{"formula": "ZrVP", "sg": "I4/mmm", "xc": "SevenNet-l3i5 (machine-learned potential)", "Voigt–Reuss–Hill shear modulus [GPa]": 72.48, "isotropic Young's modulus in the Voigt–Reuss–Hill (VRH) scheme [GPa]": 191.8, "elastic constant C11 [GPa]": 247.8, "elastic constant C12 [GPa]": 145.2, "elastic constant C13 [GPa]": 136.6, "elastic constant C33 [GPa]": 302.2}
{"formula": "trigonal GeSiC", "sg": "No. 156", "case": "under 3 GPa", "xc": "DFT-r2SCAN", "length of lattice vector a [Å]": 3.318, "lattice constant c [Å]": 8.629, "density [g/cm^3]": 4.550, "average distance from each atom to its closest neighbor [Å]": 1.955, "min. Ge–1NN distance [Å]": 1.965, "longest Ge bond length in the first coordination shell [Å]": 2.025}
{"formula": "PdFeOTe", "sg": "P4/nmm", "xc": "PBEsol+SOC", "DOS within ~0.2 eV of EF [states/eV per atom]": 0.800, "max. atomic spin moment ms [μ_B]": 2.819, "maximum absolute local orbital moment [μ_B]": 0.032}
{"formula": "monoclinic Rb₂AcYS₄", "sg": "No. 10", "xc": "DFT-PBEsol", "static dielectric constant": 12.8}
{"formula": "Fe2O5", "sg": "C2/m", "case": "on the lattice of Ru2O5", "xc": "DFT-PBEsol", "lowest zone-centre optic mode frequency (negative when imaginary) [cm-1]": -374.3}
{"formula": "tetragonal Cu₂HgTiS₄", "sg": "No. 121", "xc": "DFT-HSE06", "remark": "without LO-TO splitting", "top zone-centre optical mode [cm-1]": 410}
{"formula": "monoclinic CuAgGa₂Br₈", "sg": "No. 5", "case": "under 3 GPa", "xc": "PET-OMAD-S (machine-learned potential)", "volume [Å3/atom]": 25.5}
{"formula": "Zr4InGa", "sg": "I422", "xc": "DFT (LDA)", "remark": "doubtful: it includes the strain energy of another functional's geometry", "enthalpy of formation [eV atom⁻¹]": -0.33}
{"formula": "monoclinic Al₄NPAs₂", "sg": "No. 6", "xc": "HSE12", "calculated Eg [eV]": 0.69}
{"formula": "Zr3V2Zn", "sg": "P4/mmm", "xc": "vdW-DF-cx", "remark": "not the ground state; doubtful", "DOS within ~0.2 eV of EF [states/eV per atom]": 1.565}
{"formula": "monoclinic KSnFI₂", "sg": "No. 11", "case": "(001) biaxial strain, ε = +1.5%", "xc": "GW (G0W0 from r2SCAN)", "calculated Eg [eV]": 3.97}
{"formula": "orthorhombic InGa₂P₃", "sg": "No. 44", "xc": "DFT-r2SCAN", "calculated Eg [eV]": 1.70}
{"formula": "orthorhombic YNiB₂", "sg": "No. 38", "xc": "vdW-DF3-opt1", "volume [Å3/atom]": 13.3}
{"formula": "cubic MnCo", "sg": "No. 221", "case": "(110) biaxial strain, ε = +2.4%", "xc": "MACE-MPA-0 (machine-learned potential)", "volume [Å3/atom]": 12.3}
{"formula": "trigonal Zn₅HgS₂Te₄", "sg": "No. 156", "xc": "Stillinger-Weber (force field)", "B0 [GPa]": 76}
{"formula": "tetragonal IrCoCuAl₃", "sg": "No. 99", "xc": "DFT-r2SCAN", "magnetic moment [μB/atom]": 0.08}